## c-Si, gold-nitrogen pair (Au<sub>Si</sub>–N<sub>Si</sub>), charge 0, spin 1, about C3v symmetry, nucleus: Si with 4 Si at 2.36 Å, 5.9 Å from the atom with the most spin, mean of 3 alike
DD-PBE0 on HSE06 geometries results
remark: the ground state is unsure; the isotropic part lacks core polarization
isotropic ²⁹Si hyperfine coupling a: -5.81 MHz
axial ²⁹Si hyperfine coupling b (A∥ = a + 2b): -1.39 MHz